Crystal & Symmetry & Theory & Remark & Result \\
\hline
TaZr$_4$N$_4$ & I4/m & r2SCAN & - & formation energy per atom -1.66 eV per atom \\
CaBi2SiO6 & P-1 & r2SCAN & - & formation energy per atom -2.27 eV per atom \\
GaYO$_2$ & R-3m & r2SCAN & - & computed energy band gap 0.00 eV \\
V$_3$SrNSe$_4$ & Pm & r2SCAN & the magnetic order is undecided & maximum local magnetic moment 1.82 μ_B; saturation magnetization 0.00 T; abs(P(E$_F$)) 0.00 % \\
NbTa$_2$Zr$_6$C$_2$N$_7$ & R-3m & r2SCAN & - & bulk modulus 281 GPa \\
VWSi2 & P21/m & r2SCAN & - & maximum local magnetic moment 0.96 μ_B; saturation magnetization 0.00 T; abs(P(E$_F$)) 0.00 %; lowest energy among non-FM spin configurations, referenced to FM -7 meV per magnetic atom \\
Cu2MoTe5 & P2 & r2SCAN+rVV10 & - & formation energy per atom -0.08 eV per atom \\
In$_4$C$_4$PH$_{12}$ClF$_{12}$ & F-43m & HSEsol & - & formation energy per atom -1.36 eV per atom \\
W6Mn23 & R-3m & r2SCAN & - & shear modulus G 92 GPa; Young's modulus 219 GPa \\
BiCoGaO$_6$ & Pnma & r2SCAN+U+rVV10 & the magnetic order is undecided & total magnetic moment per atom 0.11 μB/atom \\
SnGeC & P-3m1 & r2SCAN & - & mass per unit volume 6.24 g cm⁻³; energy relative to competing phases 454 meV per atom; atomization energy per atom 4.46 eV per atom; total DOS at the Fermi energy 0.18 per eV per atom \\
Co$_3$ZnO$_4$ & I-42m & r2SCAN+U & - & maximum local magnetic moment 2.45 μ_B; saturation magnetization 0.00 T; lowest energy among non-FM spin configurations, referenced to FM -58 meV per magnetic atom \\
Y5B2 & Pmm2 & r2SCAN & - & volume per atom 25.1 Å³/atom \\
VIrBe2 & Fm-3m & r2SCAN & - & computed energy band gap 0.00 eV \\
NiIn4C2 & P-3 & r2SCAN & - & mass per unit volume 6.58 g cm⁻³; energy relative to competing phases 43 meV per atom; atomization energy per atom 4.26 eV per atom; total DOS at the Fermi energy 0.30 per eV per atom \\
Fe$_{22}$Ni$_7$O$_{40}$ & P-1 & r2SCAN+U & - & formation energy per atom -1.62 eV per atom \\